Computed values

GaN channel with a Ge0.7Er0.3O1.85 dielectric by r2SCAN meta-GGA (remark: a learned potential made the glass) → mass density of the insulator 5.213 g/cc, electronic contribution to the insulator's dielectric constant 3.009
amorphous Y2Zr2O7 on Ge by r2SCAN meta-GGA (remark: a learned potential made the glass; this method failed its lab check) → mass density of the insulator 5.109 g/cc, electronic contribution to the insulator's dielectric constant 4.062
amorphous B0.9Si0.1O1.55 on 4H-SiC by r2SCAN meta-GGA (remark: a learned potential made the glass) → mass density of the insulator 1.567 g/cc, electronic contribution to the insulator's dielectric constant 1.916
amorphous Ta0.8Si0.2O2.4 on 4H-SiC by r2SCAN meta-GGA (remark: a learned potential made the glass) → mass density of the insulator 5.879 g/cc, electronic contribution to the insulator's dielectric constant 3.492
4H-SiC channel with a Si0.8Ba0.2O1.8 dielectric by r2SCAN meta-GGA (remark: a learned potential made the glass) → mass density of the insulator 2.911 g/cc, electronic contribution to the insulator's dielectric constant 2.315
4H-SiC channel with an In0.8La0.2O1.5 dielectric by r2SCAN meta-GGA (remark: a learned potential made the glass) → mass density of the insulator 6.433 g/cc, electronic contribution to the insulator's dielectric constant 4.250
GaSb channel with an Y0.9Si0.1O1.55 dielectric by r2SCAN meta-GGA (remark: a learned potential made the glass; this method failed its lab check) → mass density of the insulator 4.807 g/cc, electronic contribution to the insulator's dielectric constant 3.648
amorphous Sn0.8Hf0.2O1.22N0.52 on GaN by r2SCAN meta-GGA (remark: a learned potential made the glass) → mass density of the insulator 6.525 g/cc
GaN channel with a Si0.2Zr0.8O2 dielectric by r2SCAN meta-GGA (remark: a learned potential made the glass) → mass density of the insulator 4.483 g/cc, electronic contribution to the insulator's dielectric constant 3.846
amorphous Pr0.7Al0.3O1.5 on GaN by r2SCAN meta-GGA (remark: a learned potential made the glass) → mass density of the insulator 5.675 g/cc, electronic contribution to the insulator's dielectric constant 3.821
GaSb channel with an Al0.6Ti0.4O1.7 dielectric by r2SCAN meta-GGA (remark: a learned potential made the glass; this method failed its lab check) → mass density of the insulator 3.096 g/cc, electronic contribution to the insulator's dielectric constant 3.406
Si channel with a Ta0.8Y0.2O2.3 dielectric by r2SCAN meta-GGA (remark: a learned potential made the glass; this method failed its lab check) → mass density of the insulator 7.007 g/cc, electronic contribution to the insulator's dielectric constant 3.989